According to DFT (PBEsol), a Ge$_\text{In}$ center in CuInSe$_2$ (copper indium selenide) (R3m) (1 in 7) has an electronic DOS in a window of about ±0.4 eV centered on the Fermi energy of 0.175 states/eV per atom.
According to AM05, a 2D form of CdTiBr$_5$Cl (remark: doubtful: the cell and its end members may not have kept one structure) has a mixing energy relative to isostructural CdTiCl$_6$ and CdTiBr$_6$ sheets of -1.327 meV atom⁻¹.
At the DFT (PBEsol) level, a (1 0 0)-oriented surface of TiSiO$_4$ (titanium orthosilicate) (C2/m) (13.3 Å film) shows an ionisation energy of 5.82 eV.
At the RPBE level, an In$_\text{Ge}$ center in BaTiGe (P4/nmm) (under -1.6% of biaxial strain in the (001) plane, 25% In) shows an electronic DOS in a window of about ±0.4 eV centered on the Fermi energy of 1.352 states/eV per atom.
At the SevenNet-l3i5 (machine-learned potential) level, a V$_\text{Zn}^{0}$ center in ordered Mg$_{0.5}$Zn$_{0.5}$O (P4/mmm) (32-atom cell, from the pure elements) shows an energy of formation of 3.54 eV.
At the SevenNet-0 (machine-learned potential) level, a V$_\text{O}^{0}$ center (site 6 of 7) in ScInSiGeO$_7$ (P1) (33-atom cell, from the pure elements) shows an energy of formation of 5.66 eV.
According to WC, a Bi$_\text{Sn}$ center in ordered Sn$_{0.5}$Si$_{0.5}$C (P6$_3$mc) (12.5% Bi) (remark: doubtful: the moment doesn't fit the electron count, so bands are partly filled on this k-mesh) has a total spin moment m$_s$ of the cell of 0.562 μB and a maximum local spin moment of 0.138 μB.
According to DFT (PBE), TaNbV$_2$O$_{10}$ (Pm) has an E$_f$ of -2.48 eV/atom.